Computed values

r2SCAN meta-GGA run on non-crystalline Ga-Zn oxide of metal composition Ga:Zn = 2:1, O atom (neighbours Ga at 1.79 Å (which has 4 O), Ga at 1.85 Å (3 O), Zn at 1.95 Å (4 O); 2.83 Å from the defect) at an O vacancy holding one H (charge 0; as H on metal; the missing O was bonded to 2 Ga and 1 Zn; nearest metals Ga at 1.8 Å, Ga at 2.1 Å, Zn at 2.4 Å, Ga at 3.6 Å and Ga at 3.6 Å) (remark: not checked against measurements; a learned potential made the glass; it may ionize in a larger cell; this form is never the stable one in HSE06) finished: contact hyperfine parameter for O-17 = -67.6 MHz, smallest-magnitude principal value of the ¹⁷O hyperfine tensor = -59.7 MHz, principal ¹⁷O hyperfine coupling constant of intermediate magnitude = -59.8 MHz, largest-magnitude principal value of the ¹⁷O hyperfine tensor = -83.4 MHz
r2SCAN meta-GGA run on a-InGaZnO (In:Ga:Zn = 1:4:1), O atom (neighbours Ga at 1.87 Å (which has 4 O), Zn at 2.01 Å (4 O), Ga at 2.26 Å (5 O), In at 2.36 Å (5 O); H at 2.28 Å; 2.28 Å from the defect) at interstitial H (charge 0; as H on metal; nearest metals Zn at 1.7 Å, Zn at 1.8 Å, Ga at 2.9 Å, Ga at 3.0 Å and In at 3.1 Å) (remark: a learned potential made the glass; the structure isn't a minimum in HSE06; this form is never the stable one in HSE06) finished: contact hyperfine parameter for O-17 = -51.0 MHz, smallest-magnitude principal value of the ¹⁷O hyperfine tensor = -25.0 MHz, principal ¹⁷O hyperfine coupling constant of intermediate magnitude = -25.0 MHz, largest-magnitude principal value of the ¹⁷O hyperfine tensor = -102 MHz